Computed values

| compound | symmetry | functional | remark | excess enthalpy over a mechanical mixture of Cm Cu₂HgIn₂S₅ and Cm Cu₂HgIn₂Se₅ [meV/atom] |
|---|---|---|---|---|
| Cu₂HgIn₂Se₃S₂ | No. 8 | N12-SX | doubtful: it includes the strain energy of another functional's geometry | 1.574 |